Relaxed structures from a DFT study of Al(CH3)3 adsorbed on Rh(111) precovered with 1.9 acac per nm²

They can include metastable forms and reference structures, such as a clean host or a free molecule. Learned potentials proposed many of the starting structures, and made any amorphous part.

A slab (AlC18H30O6Rh100), relaxed in rev-vdW-DF2 with the first 50 atoms held:
155
Lattice="13.4753 0 0 -6.7377 11.67 0 0 0 25" pbc="T T F"
Rh 0 1.556 6
Rh 2.695 1.556 6
Rh 5.39 1.556 6
Rh 8.085 1.556 6
Rh 10.78 1.556 6
Rh -1.347 3.89 6
Rh 1.348 3.89 6
Rh 4.043 3.89 6
Rh 6.738 3.89 6
Rh 9.433 3.89 6
Rh -2.695 6.224 6
Rh 0 6.224 6
Rh 2.695 6.224 6
Rh 5.39 6.224 6
Rh 8.085 6.224 6
Rh -4.043 8.558 6
Rh -1.347 8.558 6
Rh 1.348 8.558 6
Rh 4.043 8.558 6
Rh 6.738 8.558 6
Rh -5.39 10.892 6
Rh -2.695 10.892 6
Rh 0 10.892 6
Rh 2.695 10.892 6
Rh 5.39 10.892 6
Rh 1.348 0.778 8.2
Rh 4.043 0.778 8.2
Rh 6.738 0.778 8.2
Rh 9.433 0.778 8.2
Rh 12.128 0.778 8.2
Rh 0 3.112 8.2
Rh 2.695 3.112 8.2
Rh 5.39 3.112 8.2
Rh 8.085 3.112 8.2
Rh 10.78 3.112 8.2
Rh -1.347 5.446 8.2
Rh 1.348 5.446 8.2
Rh 4.043 5.446 8.2
Rh 6.738 5.446 8.2
Rh 9.433 5.446 8.2
Rh -2.695 7.78 8.2
Rh 0 7.78 8.2
Rh 2.695 7.78 8.2
Rh 5.39 7.78 8.2
Rh 8.085 7.78 8.2
Rh -4.043 10.114 8.2
Rh -1.347 10.114 8.2
Rh 1.348 10.114 8.2
Rh 4.043 10.114 8.2
Rh 6.738 10.114 8.2
Rh -1.334 2.336 10.336
Rh -4.04 7.001 10.345
Rh 6.735 7 10.341
Rh -2.7 9.341 10.346
Rh 5.393 9.331 10.341
Rh 2.704 0.005 10.406
Rh 8.087 0.016 10.371
Rh 10.806 0.006 10.403
Rh 1.351 2.338 10.379
Rh 4.023 2.343 10.364
Rh 6.745 2.333 10.4
Rh 9.436 2.326 10.385
Rh -2.695 4.678 10.375
Rh -0.001 4.677 10.416
Rh 2.686 4.68 10.416
Rh 5.396 4.662 10.394
Rh 8.08 4.651 10.365
Rh -1.346 7.003 10.355
Rh 1.339 6.978 10.407
Rh 4.037 6.987 10.351
Rh -0.01 9.332 10.373
Rh 2.707 9.331 10.367
Rh 8.085 9.329 10.378
Rh -1.359 11.662 10.361
Rh 6.731 11.661 10.38
Rh 5.368 1.548 12.501
Rh -1.379 3.882 12.522
Rh 4.051 3.896 12.513
Rh 9.416 3.915 12.497
Rh 5.405 6.194 12.515
Rh 8.096 6.224 12.495
Rh -4.083 8.55 12.519
Rh 1.327 8.591 12.504
Rh -5.386 10.898 12.51
Rh 0.03 10.925 12.508
Rh 2.692 10.897 12.504
Rh 0.023 1.526 12.587
Rh 2.702 1.571 12.607
Rh 10.838 1.569 12.558
Rh -2.697 6.211 12.592
Rh -0.029 6.242 12.618
Rh 2.683 6.256 12.619
Rh -1.339 8.633 12.587
Rh 3.992 8.55 12.576
Rh 6.762 8.562 12.577
Rh -2.681 10.895 12.62
Rh 5.393 10.854 12.61
Rh 1.344 3.879 12.676
Rh 8.149 1.541 12.754
Rh 6.746 3.926 12.77
O 11.805 2.796 14.289
C 5.097 7.887 14.368
C -2.458 7.967 14.373
Al 6.553 2.158 14.549
C -0.409 2.267 14.532
H 5.461 6.842 14.536
H -3.557 8.108 14.534
O 5.735 10.219 14.544
O 2.545 1.881 14.643
C 0.625 3.343 14.64
O -0.675 6.329 14.583
C -1.987 6.585 14.635
O 2.925 6.88 14.581
C 6.116 8.938 14.607
O -2.424 10.358 14.584
C 3.654 7.993 14.652
C -1.734 9.222 14.658
C 8.725 1.395 14.845
H 7.489 5.388 14.752
H 9.696 1.91 14.89
C 2.005 3.047 14.897
C 6.959 4.425 14.868
H 8.863 0.324 15.059
H 0.248 4.288 15.059
H 3.844 4.069 15.346
H 2.113 9.342 15.285
H 6.01 4.62 15.392
H 0.062 10.12 15.391
H 12.227 0.54 15.524
H -2.579 4.683 15.475
H 8.039 9.364 15.49
C -0.419 1.244 15.643
H 7.631 3.862 15.551
C -2.756 5.755 15.642
H 9.641 5.962 15.594
H 7.561 7.633 15.578
H 0.02 8.324 15.564
C 7.197 8.669 15.633
C 3.125 9.046 15.591
C -0.571 9.247 15.614
H 3.775 9.928 15.619
H 0.523 0.68 15.672
H 8.185 1.783 15.742
C 2.821 3.983 15.745
H 2.376 4.983 15.81
H 4.591 1.506 16.042
C 5.664 1.655 16.23
H 6.073 0.698 16.592
H -0.539 1.784 16.601
H 3.055 8.604 16.601
H 6.778 8.838 16.642
H -0.967 9.373 16.638
H -2.396 6.015 16.655
H 2.895 3.541 16.755
H 5.791 2.406 17.026

A slab (AlC18H30O6Rh100), relaxed in rev-vdW-DF2 with the first 50 atoms held:
155
Lattice="13.4753 0 0 -6.7377 11.67 0 0 0 25" pbc="T T F"
Rh 0 1.556 6
Rh 2.695 1.556 6
Rh 5.39 1.556 6
Rh 8.085 1.556 6
Rh 10.78 1.556 6
Rh -1.347 3.89 6
Rh 1.348 3.89 6
Rh 4.043 3.89 6
Rh 6.738 3.89 6
Rh 9.433 3.89 6
Rh -2.695 6.224 6
Rh 0 6.224 6
Rh 2.695 6.224 6
Rh 5.39 6.224 6
Rh 8.085 6.224 6
Rh -4.043 8.558 6
Rh -1.347 8.558 6
Rh 1.348 8.558 6
Rh 4.043 8.558 6
Rh 6.738 8.558 6
Rh -5.39 10.892 6
Rh -2.695 10.892 6
Rh 0 10.892 6
Rh 2.695 10.892 6
Rh 5.39 10.892 6
Rh 1.348 0.778 8.2
Rh 4.043 0.778 8.2
Rh 6.738 0.778 8.2
Rh 9.433 0.778 8.2
Rh 12.128 0.778 8.2
Rh 0 3.112 8.2
Rh 2.695 3.112 8.2
Rh 5.39 3.112 8.2
Rh 8.085 3.112 8.2
Rh 10.78 3.112 8.2
Rh -1.347 5.446 8.2
Rh 1.348 5.446 8.2
Rh 4.043 5.446 8.2
Rh 6.738 5.446 8.2
Rh 9.433 5.446 8.2
Rh -2.695 7.78 8.2
Rh 0 7.78 8.2
Rh 2.695 7.78 8.2
Rh 5.39 7.78 8.2
Rh 8.085 7.78 8.2
Rh -4.043 10.114 8.2
Rh -1.347 10.114 8.2
Rh 1.348 10.114 8.2
Rh 4.043 10.114 8.2
Rh 6.738 10.114 8.2
Rh 4.05 2.334 10.34
Rh -2.686 4.662 10.348
Rh 0.007 4.667 10.344
Rh 5.384 4.673 10.346
Rh 8.092 4.665 10.341
Rh 4.04 11.657 10.343
Rh 0 0.001 10.401
Rh 8.086 0.003 10.377
Rh -1.328 2.314 10.369
Rh 1.345 2.338 10.364
Rh 9.448 2.318 10.376
Rh 6.747 2.357 10.394
Rh 2.674 4.665 10.378
Rh -4.019 6.974 10.418
Rh -1.348 7.023 10.369
Rh 1.328 7.003 10.385
Rh 4.037 7.02 10.366
Rh 6.744 7.003 10.358
Rh -2.696 9.333 10.398
Rh 2.708 9.326 10.394
Rh 5.401 9.34 10.397
Rh 8.066 9.329 10.373
Rh 0.001 9.371 10.397
Rh -4.038 11.655 10.367
Rh -1.351 11.658 10.4
Rh 2.711 1.567 12.486
Rh 5.371 1.607 12.497
Rh 10.802 1.554 12.527
Rh -1.345 3.869 12.505
Rh 4.029 3.889 12.508
Rh 9.455 3.879 12.49
Rh 2.7 6.217 12.516
Rh 5.37 6.199 12.55
Rh 8.163 6.168 12.546
Rh 0.009 6.26 12.528
Rh -4.074 8.543 12.513
Rh 1.373 8.576 12.521
Rh -5.389 10.881 12.514
Rh 0.03 1.566 12.588
Rh 6.745 3.927 12.57
Rh -2.655 6.222 12.622
Rh 4.059 8.537 12.597
Rh 2.664 10.894 12.613
Rh 5.355 10.915 12.557
Rh 0 10.962 12.607
Rh 8.092 1.59 12.655
Rh 1.354 3.902 12.713
Rh 6.756 8.538 12.712
Rh -1.277 8.59 12.678
Rh -2.741 10.922 12.725
O 11.026 0.504 14.337
O 7.228 5.226 14.26
O -1.258 5.824 14.252
C -1.036 4.471 14.47
C 6.179 6.117 14.48
Al -2.801 9.112 14.54
C 9.744 0.053 14.568
C 8.781 1.191 14.627
O 0.336 1.802 14.625
C 0.426 4.215 14.645
C 6.702 7.506 14.627
O 4.538 8.526 14.588
H 0.535 8.605 14.596
O 0.058 11.502 14.62
C -0.573 8.603 14.727
H 4.126 0.667 14.762
C 7.374 1.004 14.808
C 5.848 8.643 14.79
C 0.971 2.914 14.9
C -2.931 11.294 14.875
H 9.203 2.113 15.048
H 0.963 5.051 15.116
H 7.703 7.57 15.07
H 5.585 2.171 15.181
H 10.448 4.125 15.216
H 4.835 4.612 15.24
H -0.817 7.677 15.266
H 5.873 10.759 15.303
H -3.953 11.283 15.284
H -0.714 9.502 15.358
H 2.83 1.994 15.499
H 11.598 2.773 15.511
C -1.988 3.865 15.477
C 5.184 5.621 15.509
C 6.591 2.018 15.604
H 7.101 2.99 15.641
H 4.324 6.3 15.571
H 3.471 9.841 15.561
C 6.306 9.806 15.639
H 7.401 9.888 15.634
H -2.214 10.916 15.635
C 2.866 10.74 15.71
C 2.159 2.8 15.82
H 1.812 10.46 15.827
H 2.716 3.743 15.883
H -3.418 7.284 16.216
C -3.374 8.384 16.278
H -1.771 4.285 16.479
H 5.678 5.571 16.498
H 6.47 1.628 16.631
H -4.365 8.746 16.59
H 3.201 11.251 16.634
H 5.972 9.63 16.679
H 1.785 2.539 16.826
H -2.66 8.648 17.075

A slab (AlC18H30O6Rh100), relaxed in rev-vdW-DF2 with the first 50 atoms held:
155
Lattice="13.4753 0 0 -6.7377 11.67 0 0 0 25" pbc="T T F"
Rh 0 1.556 6
Rh 2.695 1.556 6
Rh 5.39 1.556 6
Rh 8.085 1.556 6
Rh 10.78 1.556 6
Rh -1.347 3.89 6
Rh 1.348 3.89 6
Rh 4.043 3.89 6
Rh 6.738 3.89 6
Rh 9.433 3.89 6
Rh -2.695 6.224 6
Rh 0 6.224 6
Rh 2.695 6.224 6
Rh 5.39 6.224 6
Rh 8.085 6.224 6
Rh -4.043 8.558 6
Rh -1.347 8.558 6
Rh 1.348 8.558 6
Rh 4.043 8.558 6
Rh 6.738 8.558 6
Rh -5.39 10.892 6
Rh -2.695 10.892 6
Rh 0 10.892 6
Rh 2.695 10.892 6
Rh 5.39 10.892 6
Rh 1.348 0.778 8.2
Rh 4.043 0.778 8.2
Rh 6.738 0.778 8.2
Rh 9.433 0.778 8.2
Rh 12.128 0.778 8.2
Rh 0 3.112 8.2
Rh 2.695 3.112 8.2
Rh 5.39 3.112 8.2
Rh 8.085 3.112 8.2
Rh 10.78 3.112 8.2
Rh -1.347 5.446 8.2
Rh 1.348 5.446 8.2
Rh 4.043 5.446 8.2
Rh 6.738 5.446 8.2
Rh 9.433 5.446 8.2
Rh -2.695 7.78 8.2
Rh 0 7.78 8.2
Rh 2.695 7.78 8.2
Rh 5.39 7.78 8.2
Rh 8.085 7.78 8.2
Rh -4.043 10.114 8.2
Rh -1.347 10.114 8.2
Rh 1.348 10.114 8.2
Rh 4.043 10.114 8.2
Rh 6.738 10.114 8.2
Rh -4.043 7.019 10.339
Rh 2.69 9.341 10.34
Rh 2.701 0 10.397
Rh 8.084 0.005 10.379
Rh 13.474 0 10.402
Rh 1.354 2.32 10.392
Rh 4.046 2.317 10.362
Rh 9.425 2.333 10.355
Rh 12.131 2.314 10.379
Rh 6.745 2.353 10.39
Rh 2.7 4.65 10.381
Rh -2.697 4.672 10.351
Rh 0.006 4.668 10.353
Rh 5.393 4.659 10.389
Rh 8.073 4.681 10.374
Rh -1.361 7.009 10.381
Rh 1.345 7.013 10.36
Rh 4.051 7.005 10.361
Rh 6.752 7.018 10.4
Rh -2.694 9.34 10.378
Rh 0.006 9.32 10.409
Rh 5.394 9.342 10.351
Rh 8.074 9.336 10.386
Rh -1.357 11.64 10.352
Rh 4.051 11.663 10.354
Rh 5.443 1.525 12.493
Rh -1.358 3.914 12.483
Rh 9.436 3.899 12.482
Rh -2.694 6.201 12.533
Rh -0.009 6.228 12.501
Rh 2.679 6.193 12.492
Rh 5.395 6.228 12.495
Rh -5.37 10.918 12.524
Rh 0.018 10.9 12.51
Rh 2.67 10.89 12.495
Rh -0.012 1.557 12.607
Rh 10.775 1.57 12.55
Rh 1.317 3.904 12.613
Rh 4.066 3.897 12.56
Rh 8.136 6.27 12.569
Rh 1.361 8.522 12.605
Rh 4 8.509 12.564
Rh -4.045 8.604 12.598
Rh 6.719 8.581 12.597
Rh -2.674 10.914 12.604
Rh 5.409 10.89 12.622
Rh 2.716 1.615 12.699
Rh 8.127 1.567 12.658
Rh -1.354 8.569 12.693
Rh 6.758 3.939 12.768
O 9.667 6.487 14.288
C 9.325 1.68 14.415
C 3.97 9.672 14.41
H 10.461 1.538 14.477
C -3.617 7.841 14.536
O 6.303 9.048 14.543
C 2.79 2.559 14.64
C -2.162 8.175 14.645
O 2.017 8.285 14.565
C 3.348 8.358 14.635
H 3.25 10.502 14.591
O -2.443 10.571 14.626
O -0.152 1.981 14.66
Al 5.697 2.636 14.663
O 3.976 3.329 14.676
C 1.665 3.546 14.687
H 7.021 5.659 14.716
C 5.387 10.02 14.65
C 6.839 4.579 14.844
H 9.145 2.646 14.913
C 0.3 3.167 14.908
C -1.689 9.514 14.852
H 8.924 0.853 15.023
H 1.954 4.507 15.133
H -1.553 7.377 15.095
H -1.636 4.092 15.211
H 3.694 6.304 15.185
H 0.105 10.62 15.295
H 7.701 4.173 15.396
H 3.575 0.728 15.536
H 5.951 4.576 15.517
C 3.989 7.314 15.517
H 5.082 7.396 15.517
H 7.951 8.032 15.544
H 1.811 0.925 15.645
C -0.623 4.104 15.648
C 2.77 1.458 15.682
H -0.241 5.133 15.661
C -4.486 8.357 15.659
H 0.197 8.888 15.736
H -4.464 9.454 15.698
C -0.464 9.761 15.688
H 6.709 11.388 15.661
H 11.731 0.188 15.752
C 5.685 11.007 15.753
C 6.183 1.826 16.387
H 5.748 0.822 16.488
H 7.272 1.739 16.519
H 3.612 7.455 16.546
H -4.086 7.959 16.611
H 2.879 1.919 16.684
H -0.706 3.74 16.688
H -0.802 10.024 16.707
H 5.593 10.476 16.719
H 5.792 2.446 17.211

A slab (AlC18H30O6Rh100), relaxed in rev-vdW-DF2 with the first 50 atoms held:
155
Lattice="13.4753 0 0 -6.7377 11.67 0 0 0 25" pbc="T T F"
Rh 0 1.556 6
Rh 2.695 1.556 6
Rh 5.39 1.556 6
Rh 8.085 1.556 6
Rh 10.78 1.556 6
Rh -1.347 3.89 6
Rh 1.348 3.89 6
Rh 4.043 3.89 6
Rh 6.738 3.89 6
Rh 9.433 3.89 6
Rh -2.695 6.224 6
Rh 0 6.224 6
Rh 2.695 6.224 6
Rh 5.39 6.224 6
Rh 8.085 6.224 6
Rh -4.043 8.558 6
Rh -1.347 8.558 6
Rh 1.348 8.558 6
Rh 4.043 8.558 6
Rh 6.738 8.558 6
Rh -5.39 10.892 6
Rh -2.695 10.892 6
Rh 0 10.892 6
Rh 2.695 10.892 6
Rh 5.39 10.892 6
Rh 1.348 0.778 8.2
Rh 4.043 0.778 8.2
Rh 6.738 0.778 8.2
Rh 9.433 0.778 8.2
Rh 12.128 0.778 8.2
Rh 0 3.112 8.2
Rh 2.695 3.112 8.2
Rh 5.39 3.112 8.2
Rh 8.085 3.112 8.2
Rh 10.78 3.112 8.2
Rh -1.347 5.446 8.2
Rh 1.348 5.446 8.2
Rh 4.043 5.446 8.2
Rh 6.738 5.446 8.2
Rh 9.433 5.446 8.2
Rh -2.695 7.78 8.2
Rh 0 7.78 8.2
Rh 2.695 7.78 8.2
Rh 5.39 7.78 8.2
Rh 8.085 7.78 8.2
Rh -4.043 10.114 8.2
Rh -1.347 10.114 8.2
Rh 1.348 10.114 8.2
Rh 4.043 10.114 8.2
Rh 6.738 10.114 8.2
Rh 0.002 0.001 10.344
Rh 2.698 0.007 10.342
Rh 1.35 2.331 10.346
Rh 0.003 4.676 10.341
Rh -4.039 7.004 10.345
Rh 8.069 0.009 10.374
Rh -1.336 2.333 10.394
Rh 6.744 2.33 10.402
Rh 9.426 2.328 10.368
Rh 4.04 2.355 10.376
Rh -2.696 4.676 10.37
Rh 2.704 4.674 10.381
Rh 5.399 4.663 10.418
Rh 8.085 4.655 10.359
Rh -1.349 7.009 10.367
Rh 1.334 6.998 10.407
Rh 4.04 6.993 10.369
Rh 6.727 6.997 10.363
Rh -5.386 9.349 10.368
Rh -0.017 9.335 10.38
Rh 2.66 9.317 10.385
Rh 5.382 9.347 10.373
Rh -2.683 9.351 10.391
Rh -1.364 11.654 10.373
Rh 4.051 11.654 10.363
Rh 5.36 1.526 12.517
Rh 2.713 1.594 12.506
Rh 10.775 1.565 12.499
Rh -1.322 3.877 12.537
Rh 1.333 3.853 12.492
Rh 9.454 3.891 12.505
Rh 0.022 6.157 12.53
Rh 8.128 6.226 12.506
Rh -4.056 8.522 12.491
Rh 6.738 8.542 12.499
Rh 4.037 8.58 12.51
Rh -0.006 10.919 12.52
Rh 2.674 10.87 12.502
Rh -0.032 1.53 12.618
Rh 4.053 3.878 12.605
Rh -2.686 6.217 12.646
Rh 2.71 6.227 12.606
Rh 5.414 6.232 12.571
Rh 1.319 8.539 12.601
Rh -5.376 10.849 12.567
Rh -2.734 10.897 12.631
Rh 5.384 10.88 12.591
Rh 6.793 3.927 12.702
Rh -1.378 8.586 12.666
Rh 8.148 1.522 12.758
C 1.24 0.46 14.434
O -0.631 5.63 14.428
Al 6.546 2.251 14.525
H 1.907 1.327 14.634
C -1.777 6.326 14.618
O 5.178 6.58 14.642
O 0.722 8.242 14.564
C -4.786 10.848 14.627
O -3.448 10.886 14.592
O 5.667 11.38 14.573
C -0.197 0.72 14.652
H 9.819 0.763 14.684
O 3.749 3.913 14.725
H 7.54 5.485 14.659
C -1.697 7.804 14.675
C 8.824 1.243 14.781
C 7.148 4.455 14.778
C 2.805 6.137 14.762
C -0.526 8.654 14.751
C 3.987 6.996 14.872
H 0.013 10.71 15.045
H -2.592 8.27 15.101
C 2.932 4.749 15.196
H 1.905 6.62 15.154
H -4.992 8.78 15.194
H 4.571 9.056 15.22
H 8.999 2.175 15.348
H 10.575 4.621 15.316
H 8.23 0.549 15.398
H 7.936 3.935 15.356
H 6.232 4.565 15.377
H 11.828 2.093 15.452
H 0.025 2.711 15.492
H 2.816 8.716 15.505
C -5.359 9.769 15.516
H 7.02 9.767 15.501
C -0.627 9.946 15.523
C -0.596 1.816 15.615
C -2.725 5.668 15.604
C 3.837 8.321 15.583
H -1.653 10.324 15.596
H 9.787 6.194 15.654
H 1.021 4.602 16.13
C 5.963 1.904 16.366
C 2.067 4.332 16.352
H 5.64 0.86 16.489
H 2.162 3.257 16.548
H -0.219 9.767 16.535
H -5.008 9.945 16.549
H 5.099 2.55 16.585
H -2.262 5.681 16.61
H -0.49 1.444 16.652
H 4.059 8.134 16.651
H 6.753 2.115 17.104
H 2.357 4.899 17.252

A slab (AlC18H30O6Rh100), relaxed in rev-vdW-DF2 with the first 50 atoms held:
155
Lattice="13.4753 0 0 -6.7377 11.67 0 0 0 25" pbc="T T F"
Rh 0 1.556 6
Rh 2.695 1.556 6
Rh 5.39 1.556 6
Rh 8.085 1.556 6
Rh 10.78 1.556 6
Rh -1.347 3.89 6
Rh 1.348 3.89 6
Rh 4.043 3.89 6
Rh 6.738 3.89 6
Rh 9.433 3.89 6
Rh -2.695 6.224 6
Rh 0 6.224 6
Rh 2.695 6.224 6
Rh 5.39 6.224 6
Rh 8.085 6.224 6
Rh -4.043 8.558 6
Rh -1.347 8.558 6
Rh 1.348 8.558 6
Rh 4.043 8.558 6
Rh 6.738 8.558 6
Rh -5.39 10.892 6
Rh -2.695 10.892 6
Rh 0 10.892 6
Rh 2.695 10.892 6
Rh 5.39 10.892 6
Rh 1.348 0.778 8.2
Rh 4.043 0.778 8.2
Rh 6.738 0.778 8.2
Rh 9.433 0.778 8.2
Rh 12.128 0.778 8.2
Rh 0 3.112 8.2
Rh 2.695 3.112 8.2
Rh 5.39 3.112 8.2
Rh 8.085 3.112 8.2
Rh 10.78 3.112 8.2
Rh -1.347 5.446 8.2
Rh 1.348 5.446 8.2
Rh 4.043 5.446 8.2
Rh 6.738 5.446 8.2
Rh 9.433 5.446 8.2
Rh -2.695 7.78 8.2
Rh 0 7.78 8.2
Rh 2.695 7.78 8.2
Rh 5.39 7.78 8.2
Rh 8.085 7.78 8.2
Rh -4.043 10.114 8.2
Rh -1.347 10.114 8.2
Rh 1.348 10.114 8.2
Rh 4.043 10.114 8.2
Rh 6.738 10.114 8.2
Rh 1.356 6.994 10.348
Rh 6.744 7.001 10.344
Rh -5.385 9.339 10.349
Rh 2.695 9.333 10.337
Rh 0.023 0.009 10.427
Rh 2.697 0.004 10.354
Rh 5.372 0.006 10.402
Rh 1.334 2.327 10.395
Rh 4.044 2.342 10.371
Rh 6.732 2.319 10.361
Rh 9.457 2.323 10.374
Rh 12.129 2.323 10.374
Rh -2.691 4.679 10.38
Rh 0.002 4.664 10.353
Rh 2.722 4.654 10.389
Rh 5.396 4.669 10.36
Rh 8.088 4.657 10.351
Rh -1.356 7.003 10.368
Rh 4.059 7.023 10.42
Rh 9.427 6.975 10.406
Rh -2.696 9.33 10.351
Rh -0.027 9.323 10.379
Rh 5.397 9.348 10.357
Rh 1.355 11.656 10.376
Rh 4.055 11.665 10.357
Rh 2.679 1.596 12.516
Rh 8.094 1.56 12.504
Rh -1.333 3.906 12.51
Rh 1.351 3.912 12.534
Rh 9.436 3.876 12.501
Rh 0.021 6.211 12.505
Rh 2.687 6.223 12.521
Rh 5.387 6.322 12.549
Rh 1.311 8.527 12.502
Rh -4.057 8.55 12.532
Rh 6.738 8.595 12.49
Rh 2.611 10.848 12.529
Rh -0.017 10.885 12.51
Rh -2.699 10.952 12.545
Rh 5.421 1.569 12.571
Rh 6.78 3.888 12.557
Rh -2.716 6.214 12.596
Rh 8.05 6.231 12.585
Rh 4 8.585 12.6
Rh -5.367 10.896 12.596
Rh 5.398 10.883 12.58
Rh 10.784 1.537 12.69
Rh 0.004 1.579 12.673
Rh 4.074 3.912 12.703
Rh -1.356 8.553 12.691
O 3.476 9.956 14.236
O 6.613 5.989 14.251
O -3.887 10.528 14.256
C 6.439 4.633 14.496
C -3.666 9.183 14.501
C 4.523 10.832 14.512
C 10.735 0.556 14.633
O 5.337 1.898 14.577
C 4.996 4.284 14.635
O -2.418 6.487 14.61
C -2.21 8.89 14.65
O -0.582 1.607 14.818
C 11.537 1.728 14.772
C 4.545 2.933 14.795
C -1.69 7.564 14.833
H 9.697 0.62 14.984
H -1.999 3.886 14.99
H 2.738 1.815 15.091
H 9.887 3.063 15.134
H 4.38 5.064 15.105
H -1.631 9.707 15.104
H 0.153 6.504 15.206
H 7.812 8.741 15.196
H 5.665 9.208 15.297
C 10.957 2.986 15.367
H 8.4 4.507 15.36
C 7.391 4.114 15.549
C -4.621 8.568 15.496
C 5.479 10.267 15.532
H 6.428 10.813 15.549
C 3.293 2.65 15.553
H 7.406 3.016 15.566
H 2.645 3.528 15.624
C -0.423 7.349 15.617
H 9.028 7.487 15.577
H 0.208 8.248 15.639
H 0.629 4.162 15.86
H 2.042 0.035 16.086
H 11.077 2.976 16.463
H 7.063 4.477 16.541
H -4.463 9.045 16.48
H 5.024 10.325 16.537
H 3.565 2.315 16.569
Al 0.064 1.746 16.721
H -0.698 7.074 16.651
C 0.445 3.706 16.851
C 1.495 0.379 16.975
H -0.422 4.235 17.282
H 11.11 0.748 17.384
H -5.694 11.159 17.447
H 1.311 3.947 17.49
H 2.247 0.757 17.691
C 11.98 1.21 17.878
H 11.592 2.063 18.462
H 12.343 0.47 18.613

A slab (AlC18H30O6Rh100), relaxed in rev-vdW-DF2 with the first 50 atoms held:
155
Lattice="13.4753 0 0 -6.7377 11.67 0 0 0 25" pbc="T T F"
Rh 0 1.556 6
Rh 2.695 1.556 6
Rh 5.39 1.556 6
Rh 8.085 1.556 6
Rh 10.78 1.556 6
Rh -1.347 3.89 6
Rh 1.348 3.89 6
Rh 4.043 3.89 6
Rh 6.738 3.89 6
Rh 9.433 3.89 6
Rh -2.695 6.224 6
Rh 0 6.224 6
Rh 2.695 6.224 6
Rh 5.39 6.224 6
Rh 8.085 6.224 6
Rh -4.043 8.558 6
Rh -1.347 8.558 6
Rh 1.348 8.558 6
Rh 4.043 8.558 6
Rh 6.738 8.558 6
Rh -5.39 10.892 6
Rh -2.695 10.892 6
Rh 0 10.892 6
Rh 2.695 10.892 6
Rh 5.39 10.892 6
Rh 1.348 0.778 8.2
Rh 4.043 0.778 8.2
Rh 6.738 0.778 8.2
Rh 9.433 0.778 8.2
Rh 12.128 0.778 8.2
Rh 0 3.112 8.2
Rh 2.695 3.112 8.2
Rh 5.39 3.112 8.2
Rh 8.085 3.112 8.2
Rh 10.78 3.112 8.2
Rh -1.347 5.446 8.2
Rh 1.348 5.446 8.2
Rh 4.043 5.446 8.2
Rh 6.738 5.446 8.2
Rh 9.433 5.446 8.2
Rh -2.695 7.78 8.2
Rh 0 7.78 8.2
Rh 2.695 7.78 8.2
Rh 5.39 7.78 8.2
Rh 8.085 7.78 8.2
Rh -4.043 10.114 8.2
Rh -1.347 10.114 8.2
Rh 1.348 10.114 8.2
Rh 4.043 10.114 8.2
Rh 6.738 10.114 8.2
Rh 2.691 0.006 10.341
Rh 8.078 4.662 10.335
Rh 9.433 6.998 10.341
Rh 0.017 0.009 10.371
Rh 5.389 0.004 10.35
Rh 10.779 0.006 10.403
Rh 1.343 2.347 10.388
Rh 4.045 2.345 10.376
Rh 6.728 2.32 10.382
Rh 9.434 2.322 10.379
Rh 12.113 2.34 10.425
Rh 10.78 4.641 10.401
Rh -0.004 4.665 10.35
Rh 2.7 4.669 10.352
Rh 5.383 4.653 10.426
Rh -1.335 6.997 10.353
Rh 1.353 7.007 10.352
Rh 4.048 6.985 10.397
Rh 6.73 6.997 10.366
Rh -2.701 9.349 10.367
Rh 2.705 9.346 10.377
Rh 5.394 9.315 10.354
Rh 8.064 9.347 10.4
Rh -0.001 9.36 10.374
Rh 1.355 11.657 10.401
Rh -0.014 1.538 12.524
Rh 8.092 1.531 12.497
Rh 2.669 1.558 12.491
Rh 6.743 3.859 12.537
Rh -2.701 6.25 12.498
Rh 2.699 6.261 12.521
Rh 8.094 6.257 12.546
Rh -4.041 8.52 12.494
Rh -1.349 8.541 12.507
Rh 1.332 8.555 12.508
Rh 4.031 8.559 12.507
Rh 5.413 10.871 12.483
Rh 5.413 1.537 12.594
Rh -1.347 3.92 12.614
Rh 1.368 3.859 12.591
Rh 4.02 3.885 12.624
Rh 9.392 3.937 12.564
Rh -0.031 6.247 12.591
Rh 6.719 8.554 12.614
Rh -2.736 10.835 12.578
Rh -5.383 10.887 12.631
Rh -0.018 10.885 12.601
Rh 5.404 6.229 12.721
Rh 10.764 1.609 12.754
Rh 2.692 10.856 12.78
O 7.956 4.157 14.265
C 4.053 0.451 14.39
C 1.343 5.147 14.384
C 7.759 5.52 14.485
H 2.042 6.008 14.538
C 5.479 0.731 14.647
H 3.402 1.335 14.557
O 3.344 3.837 14.616
O -1.003 4.516 14.572
C -0.083 5.488 14.622
O 6.477 8.229 14.636
O -4.742 10.897 14.586
C -3.41 10.857 14.643
O -0.372 11.407 14.565
Al 4.386 11.605 14.561
C 2.009 3.864 14.674
C 6.304 5.814 14.653
H 9.707 2.805 14.827
H 1.684 9.679 14.829
C 10.497 2.042 14.881
C 5.775 7.133 14.852
C 2.389 10.525 14.895
H 5.719 4.993 15.088
H 9.76 5.857 15.233
H 1.551 1.833 15.312
H 11.402 2.501 15.301
H 3.872 8.069 15.256
H -3.242 8.814 15.275
H 1.833 11.355 15.354
H 6.836 2.201 15.466
C 8.719 6.095 15.504
H -1.394 6.987 15.453
H 0.341 7.414 15.541
H -1.748 9.783 15.528
H 10.076 1.347 15.648
C 5.825 1.808 15.649
H 5.098 2.631 15.618
C 1.373 2.874 15.622
C -0.383 6.589 15.617
H 8.591 7.183 15.579
C -2.844 9.801 15.558
H 3.166 10.149 15.593
H 0.291 3.035 15.696
C 4.534 7.306 15.694
H 3.984 6.36 15.799
H 5.95 10.259 16.071
H 13.007 0.325 16.229
C 5.467 11.243 16.162
H 8.507 5.642 16.492
H 1.833 3.014 16.617
H -0.335 6.169 16.639
H -3.182 10.017 16.588
H 5.805 1.357 16.659
H 4.841 7.659 16.694
H 4.881 11.279 17.095
